Calculated properties

At the r²SCAN level, the H-O pair (interstitial H and interstitial O) in RuAl (space group Pm-3m) (CsCl type structure, 108-site supercell, 3.12 Å apart, sharing no host neighbours, H beside 2 Ru and 2 Al, O beside 2 Al and 3 Ru) shows a V_rel(pair) − ΣV_rel(isolated defects) of 0.1 Å³, a maximum displacement d_max of the host atoms of 0.32 angstrom, a q_Bader(H) of -0.52 e, a minimum H-Ru distance of 1.68 angstrom, a q_Bader(O) of -1.42 e and a minimum O-Al distance of 1.81 angstrom. At the r2SCAN-D4//ωB97X-D3(BJ) level, the gas-phase ion-pair formation e⁻ + Al(NMe2)3 → Al(NMe2)2⁻ + NMe2⁺ (rearranged) + e⁻ (remark: not checked against measurements) shows a thermochemical reaction threshold ΔE(0 K) of 8.58 eV.